CrFePtPd (space group Pmm2), +3.38% shear, axes [001] and [010] by LDA → magnetic moment per atom 0.00 μB per atom
Na4NBr (space group P-6m2) by PBE → volume 23.0 Å3/atom